DFT results

ruthenium monoaluminide (RuAl) (Pm-3m, #221), carbon interstitial defect | r2SCAN + defect scattering theory (remark: not checked against measurements) | residual resistivity in the dilute limit 3.52 μΩ cm per at.%
wolfram (W) (Im-3m, #229), rhodium substitutional | LAK + defect scattering theory | residual resistivity in the dilute limit 11.7 μΩ cm per at.%